| crystal | case | method | remark | result |
|---|---|---|---|---|
| RuCl(CO)* → RuCl* + CO* on Al-terminated RuAl(100) | - | r²SCAN+rVV10//rev-vdW-DF2 | this method puts whole depositions too far uphill | surface reaction energy ΔE, each adsorbate in its own cell 1.44 eV |
| KNbO3 perovskite | epitaxial (001) film at -3% misfit strain, P4mm symmetry, apc ≤ bpc, single-domain state at 0 K, strain held fixed | LDA | the same calculation in r2SCAN+rVV10 missed its lab check; the cell is polar, so this may be a frozen ferroelectric's response | mean static relative permittivity 57.0; out-of-plane static κ 14.2; static relative permittivity along the a axis 78.4; total (electronic + ionic) dielectric constant along b 78.4; static εr along c 14.2 |
| first transition state in the aqueous cleavage of the Si-H bond of Si(SiH3)3-H (a cluster model of silicon) by OH⁻ with N(CH3)4⁺ | 3 further explicit waters, etchant at 1 mol/L, its parts already together, associative path; at this point: Si-O forms | ωB97M-V/SMD//B3LYP-D4 | - | Wiberg bond index of the Si–H bond to the leaving group 0.92; charge of the central Si in Knizia's intrinsic atomic orbital scheme 0.17 e; leaving H atom charge (IAO) -0.13 e; Wiberg bond index of the forming Si–O bond 0.16 |
| amorphous In-Ga-Zn oxide (In:Ga:Zn = 2:1:3) | In atom (neighbours O at 2.13, 2.14, 2.18 and 2.20 Å; nearest metal Zn at 3.16 Å; 2.08 Å from the defect) with the most spin in its sphere at an O vacancy (charge +1; the missing O was bonded to 2 In and 2 Zn; nearest metals Zn at 2.0 Å, In at 2.1 Å, In at 2.4 Å, Zn at 2.8 Å and In at 3.4 Å) | LAK on r²SCAN geometries | a learned potential made the glass; it may ionize in a larger cell; this form is never the stable one in HSE06 | Ns↑ − Ns↓ in the atom's PAW sphere 0.134 electrons; l = 1 projected spin population in the atom's PAW augmentation sphere 0.064 electrons; spin-up minus spin-down d occupation in the atom's PAW sphere 0.002 electrons |